Rh(CH₂CHCHCH₂) adsorbed on the Rh (211) facet was studied in rev-vdW-DF2, where its shortest rhodium-rhodium bond from adsorbate to surface equals 2.56 Å, its minimum adsorbate–surface C–Rh distance equals 2.09 Å, its longest intra-adsorbate Rh-C bond length equals 2.20 Å and its d_max(C-C) within the adsorbate equals 1.46 Å.